reaction [Sn(SO4)(H2O)3] + SO4²⁻ ⇌ [Sn(SO4)2]²⁻ + 3 H2O in aqueous solution, ligand, in any protonation state: sulfate | LC-ωPBE-D3(BJ)/SMD//B3LYP-D4 with no outer waters (remark: the same calculation in ωB97M-V/SMD missed its lab check; the method's mean absolute error on like measurements is 10.4 log units) | log10 of the binding constant at 25 °C: 10.1
the aqueous equilibrium [Ce(C3H2O4)(H2O)8]⁺ + C3H2O4²⁻ ⇌ [Ce(C3H2O4)2(H2O)4]⁻ + 4 H2O, ligand, in any protonation state: malonate | PBE0-D3(BJ)/SMD//B3LYP-D4 with 12 explicit outer waters (remark: the same calculation in ωB97M-V/SMD missed its lab check; the method's mean absolute error on like measurements is 3.3 log units) | log10 of the binding constant at 25 °C: 7.7
aqueous-phase conversion of [Ti(H2O)6]³⁺ to [Ti(C5H7O2)(H2O)4]²⁺ by uptake of C5H7O2⁻ and loss of 2 H2O, ligand, in any protonation state: acetylacetonate | PBE0-D3(BJ)/SMD//B3LYP-D4 with 12 explicit outer waters (remark: the same calculation in ωB97M-V/SMD missed its lab check; the method's mean absolute error on like measurements is 3.3 log units) | log10 of the binding constant at 25 °C: 15.8
aqueous-phase conversion of [Ir(H2O)6]³⁺ to [Ir(C5H7O2)(H2O)4]²⁺ by uptake of C5H7O2⁻ and loss of 2 H2O, ligand, in any protonation state: acetylacetonate | PBE0-D3(BJ)/SMD//B3LYP-D4 with no outer waters (remark: the same calculation in ωB97M-V/SMD missed its lab check; the method's mean absolute error on like measurements is 10.0 log units) | log10 of the binding constant at 25 °C: 30.2
formation of [Mn(C2H6O7P2)(H2O)4]⁺ from [Mn(H2O)6]³⁺ and C2H6O7P2²⁻ in aqueous solution with release of 2 H2O, ligand, in any protonation state: 1-hydroxyethane-1,1-diphosphonate | PBE0-D3(BJ)/SMD//B3LYP-D4 with no outer waters (remark: the same calculation in ωB97M-V/SMD missed its lab check; the method's mean absolute error on like measurements is 10.0 log units) | log10 of the binding constant at 25 °C: 31.5
complex formation in water ([CeF2(H2O)6]⁺ + F⁻ ⇄ [CeF3(H2O)4] + 2 H2O) | ωB97M-V/C-PCM//B3LYP-D4 with no outer waters (remark: the same calculation in ωB97M-V/SMD missed its lab check) | log10 of the binding constant at 25 °C: 12.9
NH2OH binding to [Rh(H2O)6]³⁺ in water (giving [Rh(NH2OH)(H2O)5]³⁺ + H2O), ligand, in any protonation state: hydroxylamine | ωB97M-V/SMD//B3LYP-D4 with 12 explicit outer waters (remark: this method missed its lab check; the method's mean absolute error on like measurements is 2.5 log units) | log10 of the binding constant at 25 °C: 8.8 | standard Gibbs energy of reaction at 25 °C: -50.1 kJ/mol
C3H3N2⁻ binding to [Rh(H2O)6]³⁺ in water (giving [Rh(C3H4N2)(OH)(H2O)4]²⁺ + H2O), ligand, in any protonation state: imidazole | r²SCAN-D4/SMD//B3LYP-D4 with 12 explicit outer waters (remark: the same calculation in ωB97M-V/SMD missed its lab check; the method's mean absolute error on like measurements is 2.9 log units) | log10 of the binding constant at 25 °C: 24.7